Relaxed structures from a DFT study of Pd on Au's site at the 1/2⟨110⟩ 60° dislocation in Au (Fm-3m)

They can include metastable forms and reference structures, such as a clean host or a free molecule. Learned potentials proposed many of the starting structures, and made any amorphous part.

The defect in the dipole's cell (Au629Pd), relaxed in PBEsol with the first 429 atoms held:
630
Lattice="43.9403 0 -0.7218 1.2405 28.2963 0.7132 0 0 8.6613" pbc="T T T"
Au 36.045 0.956 -0.277
Au 27.482 3.318 -0.309
Au 32.586 3.256 -0.284
Au 22.343 3.484 -0.265
Au 42.462 10.467 -0.264
Au 44.093 12.923 -0.321
Au 37.706 3.279 -0.156
Au 29.203 5.614 -0.243
Au 34.266 5.583 -0.192
Au 24.117 5.735 -0.234
Au 30.933 7.942 -0.177
Au 25.957 8.037 -0.189
Au 40.888 8.031 -0.162
Au 37.557 10.347 -0.157
Au 39.202 12.779 -0.186
Au 40.848 15.215 -0.201
Au 42.473 17.647 -0.219
Au 41.219 1.049 -0.068
Au 39.33 5.637 -0.109
Au 35.922 7.942 -0.146
Au 42.842 3.41 -0.025
Au 39.181 20.022 -0.03
Au 3.418 10.666 0.269
Au 39.146 24.696 0.317
Au 1.867 8.208 0.388
Au 1.799 15.387 0.369
Au 40.818 26.998 0.543
Au 42.774 22.468 0.58
Au 0.494 5.775 0.713
Au 44.384 24.811 0.692
Au 2.457 1.239 0.805
Au 4.097 3.591 0.917
Au 33.466 0.942 1.093
Au 7.662 1.351 1.085
Au 30.035 3.273 1.136
Au 18.012 1.334 1.193
Au 12.848 1.4 1.218
Au 35.143 3.259 1.212
Au 24.919 3.391 1.15
Au 19.751 3.582 1.217
Au 31.735 5.588 1.218
Au 26.666 5.664 1.198
Au 21.545 5.822 1.233
Au 5.761 5.899 1.224
Au 43.357 8.107 1.224
Au 40.011 10.398 1.245
Au 41.647 12.837 1.196
Au 43.294 15.285 1.17
Au 38.634 0.983 1.28
Au 9.334 3.659 1.262
Au 14.542 3.7 1.284
Au 36.798 5.597 1.295
Au 16.305 5.97 1.303
Au 33.429 7.931 1.283
Au 28.44 7.978 1.257
Au 38.409 7.977 1.301
Au 23.492 8.119 1.263
Au 18.646 8.322 1.307
Au 35.1 10.313 1.308
Au 36.76 12.731 1.304
Au 38.409 15.168 1.304
Au 40.026 17.601 1.315
Au 41.597 20.023 1.274
Au 43.805 1.14 1.448
Au 40.27 3.332 1.357
Au 41.872 5.698 1.374
Au 11.007 5.981 1.366
Au 9.122 8.33 1.445
Au 13.89 8.419 1.369
Au 20.42 10.669 1.357
Au 15.572 10.831 1.417
Au 10.721 10.801 1.496
Au 12.356 13.234 1.533
Au 17.24 13.196 1.471
Au 4.005 22.616 1.545
Au 2.067 27.171 1.468
Au 5.866 10.718 1.619
Au 7.485 13.149 1.627
Au 9.132 15.587 1.625
Au 14.023 15.634 1.564
Au 10.79 18.008 1.618
Au 15.715 18.008 1.606
Au 7.477 20.34 1.625
Au 12.456 20.394 1.639
Au 9.081 22.722 1.625
Au 5.604 24.982 1.56
Au 7.237 27.334 1.633
Au 4.296 8.295 1.67
Au 4.246 15.476 1.737
Au 5.88 17.917 1.686
Au 2.531 20.204 1.712
Au 40.108 22.419 1.679
Au 14.144 22.739 1.703
Au 10.732 25.063 1.705
Au 0.971 10.565 1.813
Au 2.598 13.026 1.765
Au 0.98 17.745 1.847
Au 15.841 25.058 1.786
Au 38.207 26.967 1.826
Au 12.407 27.382 1.825
Au 17.54 27.356 1.858
Au 41.772 24.726 1.986
Au 43.414 27.073 2.108
Au 1.488 3.501 2.22
Au 3.093 5.848 2.314
Au 5.052 1.319 2.366
Au 36.045 0.956 2.61
Au 10.262 1.38 2.627
Au 27.482 3.318 2.578
Au 32.586 3.256 2.603
Au 22.343 3.484 2.622
Au 6.723 3.623 2.591
Au 29.203 5.614 2.644
Au 42.462 10.467 2.623
Au 44.093 12.923 2.566
Au 44.024 20.101 2.555
Au 15.429 1.388 2.66
Au 37.706 3.279 2.731
Au 11.938 3.695 2.737
Au 17.148 3.66 2.698
Au 34.266 5.583 2.695
Au 24.117 5.735 2.653
Au 18.942 5.908 2.709
Au 30.933 7.942 2.711
Au 35.922 7.942 2.741
Au 25.957 8.037 2.698
Au 40.888 8.031 2.725
Au 21.054 8.219 2.725
Au 37.557 10.347 2.73
Au 39.202 12.779 2.701
Au 40.848 15.215 2.687
Au 42.473 17.647 2.668
Au 41.219 1.049 2.819
Au 39.33 5.637 2.779
Au 8.383 5.939 2.796
Au 13.651 5.997 2.784
Au 11.514 8.386 2.846
Au 16.263 8.397 2.781
Au 17.998 10.77 2.828
Au 42.842 3.41 2.863
Au 13.146 10.839 2.897
Au 14.798 13.238 2.943
Au 39.181 20.022 2.857
Au 1.439 22.538 2.922
Au 3.031 24.902 2.941
Au 6.713 8.3 2.967
Au 8.297 10.752 2.992
Au 9.92 13.196 3.019
Au 11.576 15.624 3.033
Au 16.472 15.608 2.99
Au 6.548 22.679 3.028
Au 4.653 27.264 2.984
Au 5.044 13.1 3.134
Au 6.69 15.538 3.118
Au 8.333 17.971 3.086
Au 13.252 18.023 3.052
Au 4.998 20.283 3.091
Au 9.963 20.378 3.069
Au 14.952 20.387 3.098
Au 11.613 22.74 3.112
Au 8.168 25.039 3.072
Au 3.418 10.666 3.156
Au 3.428 17.845 3.199
Au 39.146 24.696 3.204
Au 13.289 25.069 3.204
Au 9.827 27.364 3.191
Au 1.867 8.208 3.275
Au 1.799 15.387 3.256
Au 14.975 27.384 3.3
Au 40.818 26.998 3.43
Au 42.774 22.468 3.467
Au 0.494 5.775 3.6
Au 44.384 24.811 3.579
Au 2.457 1.239 3.692
Au 4.097 3.591 3.804
Au 33.466 0.942 3.98
Au 7.662 1.351 3.972
Au 30.035 3.273 4.023
Au 24.919 3.391 4.037
Au 18.012 1.334 4.08
Au 12.848 1.4 4.105
Au 35.143 3.259 4.099
Au 19.751 3.582 4.104
Au 9.334 3.659 4.149
Au 31.735 5.588 4.105
Au 26.666 5.664 4.085
Au 21.545 5.822 4.12
Au 5.761 5.899 4.111
Au 28.44 7.978 4.144
Au 43.357 8.107 4.111
Au 40.011 10.398 4.132
Au 41.647 12.837 4.083
Au 43.294 15.285 4.057
Au 38.634 0.983 4.167
Au 40.27 3.332 4.244
Au 14.542 3.7 4.171
Au 36.798 5.597 4.182
Au 16.305 5.97 4.191
Au 33.429 7.931 4.17
Au 38.409 7.977 4.188
Au 23.492 8.119 4.15
Au 18.646 8.322 4.194
Au 35.1 10.313 4.195
Au 20.42 10.669 4.245
Au 36.76 12.731 4.191
Au 38.409 15.168 4.191
Au 40.026 17.601 4.202
Au 41.597 20.023 4.161
Au 43.805 1.14 4.335
Au 41.872 5.698 4.261
Au 11.007 5.981 4.253
Au 9.122 8.33 4.332
Au 13.89 8.419 4.257
Au 15.572 10.831 4.304
Au 10.721 10.801 4.383
Au 12.356 13.234 4.42
Au 17.24 13.196 4.358
Au 4.005 22.616 4.433
Au 5.604 24.982 4.447
Au 2.067 27.171 4.355
Au 5.866 10.718 4.506
Au 7.485 13.149 4.514
Au 9.132 15.587 4.512
Au 14.023 15.634 4.451
Au 10.79 18.008 4.505
Au 15.715 18.008 4.493
Au 7.477 20.34 4.512
Au 12.456 20.394 4.526
Au 9.081 22.722 4.512
Au 7.237 27.334 4.52
Au 4.296 8.295 4.557
Au 4.246 15.476 4.624
Au 5.88 17.917 4.573
Au 2.531 20.204 4.599
Au 40.108 22.419 4.566
Au 14.144 22.739 4.59
Au 10.732 25.063 4.592
Au 0.971 10.565 4.7
Au 2.598 13.026 4.652
Au 0.98 17.745 4.734
Au 15.841 25.058 4.673
Au 38.207 26.968 4.713
Au 12.407 27.382 4.712
Au 17.54 27.356 4.746
Au 41.772 24.726 4.873
Au 43.414 27.073 4.996
Au 1.488 3.501 5.107
Au 3.093 5.848 5.201
Au 5.052 1.319 5.253
Au 44.024 20.101 5.442
Au 36.045 0.956 5.497
Au 10.262 1.38 5.514
Au 15.429 1.388 5.547
Au 27.482 3.318 5.465
Au 32.586 3.256 5.49
Au 22.343 3.484 5.51
Au 6.723 3.623 5.478
Au 29.203 5.614 5.531
Au 24.117 5.735 5.54
Au 42.462 10.467 5.51
Au 44.093 12.923 5.453
Au 37.706 3.279 5.618
Au 11.938 3.695 5.624
Au 17.148 3.66 5.586
Au 34.266 5.583 5.582
Au 18.942 5.908 5.596
Au 30.933 7.942 5.598
Au 35.922 7.942 5.628
Au 25.957 8.037 5.586
Au 40.888 8.031 5.612
Au 21.054 8.219 5.612
Au 37.557 10.347 5.617
Au 39.202 12.779 5.588
Au 40.848 15.215 5.574
Au 42.473 17.647 5.555
Au 41.219 1.049 5.706
Au 39.33 5.637 5.666
Au 8.383 5.94 5.683
Au 13.651 5.997 5.671
Au 11.514 8.386 5.733
Au 16.263 8.397 5.668
Au 17.998 10.77 5.715
Au 39.181 20.022 5.744
Au 42.842 3.41 5.75
Au 13.145 10.839 5.784
Au 14.798 13.238 5.83
Au 1.439 22.538 5.809
Au 3.031 24.902 5.828
Au 6.713 8.3 5.855
Au 8.297 10.752 5.879
Au 9.92 13.196 5.906
Au 11.576 15.624 5.92
Au 16.472 15.608 5.877
Au 13.252 18.023 5.939
Au 6.548 22.679 5.916
Au 4.653 27.264 5.871
Au 3.418 10.666 6.043
Au 5.044 13.1 6.021
Au 6.69 15.538 6.005
Au 8.333 17.971 5.973
Au 4.998 20.283 5.978
Au 9.963 20.378 5.956
Au 14.952 20.387 5.985
Au 11.613 22.74 5.999
Au 8.168 25.039 5.959
Au 1.799 15.387 6.143
Au 3.428 17.845 6.086
Au 39.146 24.696 6.091
Au 13.289 25.069 6.091
Au 9.827 27.364 6.078
Au 1.867 8.208 6.162
Au 14.975 27.384 6.187
Au 40.818 26.998 6.317
Au 42.774 22.468 6.354
Au 0.494 5.775 6.487
Au 44.384 24.811 6.466
Au 2.457 1.239 6.579
Au 4.097 3.591 6.692
Au 33.466 0.942 6.867
Au 7.662 1.351 6.859
Au 30.035 3.273 6.91
Au 24.919 3.391 6.925
Au 43.294 15.285 6.944
Au 18.012 1.334 6.968
Au 12.848 1.4 6.992
Au 35.143 3.259 6.987
Au 19.751 3.582 6.991
Au 9.334 3.659 7.037
Au 31.735 5.588 6.992
Au 26.666 5.664 6.973
Au 21.545 5.822 7.007
Au 5.761 5.899 6.998
Au 28.44 7.978 7.031
Au 23.492 8.119 7.038
Au 43.357 8.107 6.999
Au 40.011 10.398 7.019
Au 41.647 12.837 6.971
Au 41.597 20.023 7.048
Au 38.634 0.983 7.053
Au 40.27 3.332 7.131
Au 14.542 3.7 7.058
Au 36.798 5.597 7.069
Au 41.872 5.698 7.149
Au 11.007 5.981 7.14
Au 16.305 5.97 7.078
Au 33.429 7.931 7.057
Au 38.409 7.977 7.075
Au 18.646 8.322 7.081
Au 13.89 8.419 7.144
Au 35.1 10.313 7.083
Au 20.42 10.669 7.131
Au 36.76 12.731 7.079
Au 38.409 15.168 7.079
Au 40.026 17.601 7.09
Au 43.805 1.14 7.223
Au 9.122 8.33 7.219
Au 15.572 10.831 7.191
Au 17.24 13.196 7.245
Au 2.067 27.171 7.242
Au 10.721 10.801 7.27
Au 12.356 13.234 7.307
Au 14.023 15.634 7.338
Au 4.005 22.616 7.32
Au 5.604 24.982 7.334
Au 4.296 8.295 7.444
Au 5.866 10.718 7.393
Au 7.485 13.149 7.402
Au 9.132 15.587 7.399
Au 10.79 18.008 7.392
Au 15.715 18.008 7.38
Au 7.477 20.34 7.399
Au 12.456 20.394 7.413
Au 9.081 22.722 7.399
Au 7.237 27.334 7.407
Au 2.598 13.026 7.539
Au 4.246 15.476 7.511
Au 5.88 17.917 7.461
Au 2.531 20.204 7.486
Au 40.108 22.419 7.454
Au 14.144 22.739 7.477
Au 10.732 25.063 7.479
Au 0.971 10.565 7.586
Au 0.98 17.745 7.621
Au 15.841 25.058 7.56
Au 38.207 26.967 7.601
Au 12.407 27.382 7.599
Au 17.54 27.356 7.633
Au 41.772 24.726 7.76
Au 43.414 27.073 7.883
Au 1.488 3.502 7.994
Au 5.052 1.319 8.14
Au 3.093 5.848 8.088
Au 44.024 20.101 8.33
Au 10.262 1.38 8.401
Au 15.429 1.388 8.434
Au 6.723 3.623 8.365
Au 11.938 3.695 8.511
Au 17.148 3.66 8.472
Au 18.942 5.908 8.483
Au 21.054 8.219 8.499
Au 8.383 5.939 8.569
Au 13.651 5.997 8.558
Au 11.514 8.386 8.62
Au 16.263 8.397 8.555
Au 17.998 10.77 8.602
Au 6.713 8.3 8.741
Au 13.146 10.839 8.671
Au 14.798 13.238 8.717
Au 1.439 22.538 8.695
Au 3.031 24.902 8.715
Au 8.297 10.752 8.766
Au 9.92 13.196 8.793
Au 11.576 15.624 8.807
Au 16.472 15.608 8.764
Au 13.252 18.023 8.826
Au 9.963 20.378 8.843
Au 6.548 22.679 8.802
Au 8.168 25.039 8.846
Au 4.653 27.264 8.757
Au 5.044 13.1 8.908
Au 6.69 15.538 8.892
Au 8.333 17.971 8.86
Au 4.998 20.283 8.865
Au 14.952 20.387 8.872
Au 11.613 22.74 8.886
Au 3.428 17.845 8.973
Au 13.289 25.069 8.977
Au 9.827 27.364 8.965
Au 14.975 27.384 9.074
Au 30.897 0.943 -0.379
Au 25.763 1.047 -0.359
Au 20.6 1.246 -0.286
Au 32.637 10.304 -0.127
Au 27.718 10.378 -0.125
Au 29.418 12.731 -0.064
Au 34.316 12.698 -0.104
Au 35.973 15.123 -0.088
Au 37.596 17.568 -0.06
Au 24.541 12.9 -0.036
Au 31.092 15.094 -0.013
Au 26.216 15.245 0.036
Au 32.747 17.486 0.034
Au 21.355 15.455 0.074
Au 27.897 17.597 0.092
Au 23.057 17.797 0.143
Au 29.627 19.938 0.137
Au 34.381 19.934 0.083
Au 32.197 22.33 0.144
Au 37.484 22.38 0.123
Au 24.869 20.134 0.184
Au 19.936 20.303 0.222
Au 26.924 22.402 0.196
Au 33.924 24.626 0.186
Au 28.712 24.671 0.229
Au 21.759 22.606 0.268
Au 23.531 24.858 0.299
Au 30.438 26.942 0.266
Au 35.605 26.94 0.289
Au 25.275 27.092 0.323
Au 20.111 27.293 0.396
Au 28.332 0.978 1.065
Au 23.185 1.141 1.117
Au 30.174 10.326 1.318
Au 25.275 10.456 1.324
Au 31.867 12.695 1.364
Au 26.975 12.802 1.393
Au 22.11 13.009 1.426
Au 33.535 15.09 1.398
Au 35.172 17.519 1.435
Au 28.649 15.152 1.455
Au 23.785 15.346 1.499
Au 18.917 15.546 1.533
Au 30.317 17.506 1.512
Au 36.772 19.99 1.487
Au 25.478 17.682 1.568
Au 20.622 17.891 1.599
Au 32.004 19.908 1.558
Au 27.259 20.014 1.6
Au 34.855 22.342 1.561
Au 29.552 22.36 1.624
Au 31.321 24.628 1.642
Au 22.411 20.225 1.655
Au 17.447 20.357 1.665
Au 24.33 22.516 1.687
Au 19.212 22.674 1.723
Au 26.123 24.748 1.702
Au 36.533 24.66 1.654
Au 33.02 26.925 1.705
Au 27.857 27.003 1.733
Au 20.955 24.951 1.772
Au 22.69 27.199 1.806
Au 30.898 0.944 2.509
Au 25.762 1.047 2.528
Au 20.599 1.246 2.6
Au 32.637 10.304 2.76
Au 27.718 10.377 2.762
Au 22.843 10.557 2.78
Au 29.418 12.733 2.823
Au 34.315 12.698 2.783
Au 35.973 15.123 2.799
Au 37.596 17.568 2.827
Au 24.54 12.896 2.852
Au 19.678 13.115 2.891
Au 31.091 15.096 2.874
Au 26.215 15.235 2.924
Au 32.745 17.487 2.92
Au 21.354 15.455 2.961
Au 27.895 17.576 2.988
Au 23.055 17.794 3.031
Au 18.174 17.964 3.049
Au 29.633 19.938 3.033
Au 34.381 19.934 2.97
Au 32.206 22.331 3.033
Au 37.485 22.38 3.01
Au 24.854 20.125 3.081
Au 19.936 20.303 3.11
Au 26.927 22.421 3.096
Au 33.928 24.628 3.073
Au 28.718 24.673 3.114
Au 21.76 22.605 3.155
Au 16.676 22.718 3.164
Au 23.532 24.857 3.186
Au 18.393 25.019 3.231
Au 30.44 26.944 3.153
Au 35.607 26.94 3.177
Au 25.276 27.092 3.21
Au 20.11 27.293 3.282
Au 28.332 0.978 3.953
Au 23.185 1.141 4.004
Au 30.174 10.326 4.205
Au 25.274 10.455 4.211
Au 31.867 12.696 4.251
Au 26.976 12.8 4.28
Au 22.11 13.008 4.314
Au 33.534 15.089 4.284
Au 28.649 15.15 4.348
Au 35.172 17.518 4.321
Au 23.785 15.345 4.388
Au 18.917 15.547 4.421
Au 30.317 17.506 4.403
Au 32.004 19.908 4.448
Au 36.772 19.989 4.374
Au 34.855 22.342 4.448
Au 25.477 17.682 4.457
Au 20.623 17.891 4.487
Au 27.256 20.02 4.517
Au 22.411 20.226 4.546
Au 29.552 22.361 4.512
Au 31.322 24.629 4.531
Au 36.533 24.66 4.542
Au 17.447 20.357 4.552
Au 24.328 22.518 4.574
Au 19.212 22.674 4.61
Au 26.123 24.75 4.593
Au 33.021 26.925 4.592
Au 27.858 27.002 4.62
Au 20.955 24.952 4.659
Au 22.69 27.201 4.692
Au 30.898 0.943 5.396
Au 25.763 1.047 5.415
Au 20.599 1.246 5.487
Au 32.637 10.304 5.647
Au 27.719 10.377 5.649
Au 22.843 10.558 5.668
Au 29.419 12.731 5.71
Au 34.315 12.698 5.67
Au 24.541 12.898 5.739
Au 35.973 15.122 5.686
Au 37.596 17.567 5.714
Au 19.678 13.115 5.779
Au 31.091 15.094 5.762
Au 26.216 15.242 5.813
Au 21.355 15.456 5.85
Au 32.747 17.485 5.807
Au 27.893 17.597 5.884
Au 23.059 17.798 5.919
Au 18.174 17.964 5.936
Au 29.627 19.939 5.929
Au 34.38 19.933 5.858
Au 32.2 22.331 5.922
Au 37.483 22.38 5.897
Au 24.868 20.136 5.98
Au 19.936 20.304 5.996
Au 26.914 22.403 5.994
Au 21.759 22.607 6.042
Au 33.925 24.627 5.961
Au 28.711 24.67 6
Au 30.439 26.941 6.04
Au 16.676 22.718 6.051
Au 23.53 24.859 6.072
Au 18.393 25.019 6.118
Au 35.606 26.94 6.064
Au 25.275 27.093 6.097
Au 20.111 27.293 6.17
Au 28.332 0.977 6.84
Au 23.185 1.141 6.891
Au 30.174 10.325 7.092
Au 25.275 10.457 7.098
Au 31.867 12.695 7.138
Au 26.976 12.803 7.167
Au 22.111 13.011 7.201
Au 33.535 15.089 7.171
Au 28.65 15.152 7.232
Au 35.172 17.518 7.209
Au 23.789 15.355 7.275
Au 18.917 15.547 7.307
Au 30.322 17.503 7.287
Au 25.487 17.708 7.344
Au 32.005 19.906 7.333
Au 36.772 19.99 7.261
Au 34.853 22.341 7.335
Au 20.622 17.892 7.374
Pd 27.263 20.012 7.389
Au 22.41 20.227 7.431
Au 17.447 20.358 7.439
Au 29.51 22.347 7.397
Au 31.308 24.618 7.417
Au 36.532 24.66 7.429
Au 24.324 22.523 7.462
Au 19.212 22.674 7.497
Au 26.122 24.751 7.479
Au 20.955 24.952 7.547
Au 33.017 26.921 7.478
Au 27.858 27.002 7.506
Au 22.689 27.201 7.58
Au 22.844 10.558 8.554
Au 19.678 13.115 8.665
Au 18.174 17.964 8.823
Au 16.676 22.719 8.939
Au 18.394 25.02 9.006
